SnZnCuAgS4 (#82), (100)-oriented surface
functional: r2SCAN+rVV10
surface energy: 0.77 J/m2